DFT-r2SCAN predicts that zircon-type LuVO4 (I41/amd) has a ΔEf of -3.25 eV atom⁻¹.